Simulation summary

formula & system & functional & remark & quadrupole coupling C_Q of ¹⁷O [MHz] \\
\hline
reduced-density amorphous InGaZnO$_4$ (ρ = 5.24 g cm⁻³) & O atom (bonded to 1 In, 1 Ga and 1 Zn at 1.91 to 2.17 Å), quenched sample no. 1, free of defects & LAK on r2SCAN geometries & such values missed their lab check; a learned potential made the glass & 4.42 \\